{"formula": "6-atom Mg cluster on the bare α-Al2O3(0001) surface", "case": "minimum-energy surface-parallel geometry", "xc": "r2SCAN+rVV10", "remark": "the flat form isn't level", "shortest Mg-Mg distance within the cluster [Å]": 3.04, "shortest distance to a surface O atom [Å]": 1.98, "net Hirshfeld spin moment on the cluster [μB]": 0.0, "adhesion energy against the free cluster frozen in this shape (positive if bound) [eV]": 9.95}